DFT results

YScInN3 (#156), +1.5% [11-20]/[1-100] shear strain
functional: vdW-DF2
energy relative to the unstrained cell: 0.953 meV/atom
shear stress: 1.463 GPa

InGaS2 (#187), at p = 2 GPa
functional: PET-MAD-S 1.6+D3(BJ) (machine-learned potential)
volume: 23 Å³/atom

PbZrO3 (#221), at p = 5 GPa
functional: revTPSS
bulk modulus: 188 GPa
experimental value: PbZrO3 (Pbam) at ambient pressure: bulk modulus = 102 GPa

KBS2 (#160)
functional: PBE
electron effective mass: 0.20 m_e

Pt4GeSi3 (#4)
functional: r2SCAN
formation energy: -0.6 eV/atom

Li6CaCl8 (#225)
functional: PBEsol
formation energy: -2.0 eV/atom

Li3N-type Na3N, +2.25% [0001]/[1-100] shear strain
functional: PBEsol
energy relative to the unstrained cell: 0.309 meV/atom
shear stress: 0.218 GPa

Co4NiAl5 (#83), biaxially strained by -1.2% in the (001) plane
functional: SevenNet-0 (machine-learned potential)
energy relative to the unstrained cell: 1.883 meV/atom
mean in-plane stress, positive in tension: -2.107 GPa

CdI2-type HfSe2, -0.8% strain applied along the [11-20] axis
functional: PBE+D3(BJ)
remark: without LO-TO splitting
highest zone-center phonon: 221 cm-1

In3PSb2 (#139), at p = 3 GPa
functional: PBE
volume: 25 Å³/atom

WMoO6 (#103), biaxially strained by -1.6% in the (001) plane
functional: PBEsol
strain normal to the (001) plane: 0.722 %

InGaTe3 (#194)
functional: PBE
volume: 33 Å³/atom